DFT results

plutonium (space group Fddd, #70), (010) surface, thickness t = 12.4 Å
functional: optB86b-vdW
calculated bandgap: 0.00 eV
measured: bulk Pu (γ, orthorhombic, Fddd): band gap = 0 eV (metallic, no gap)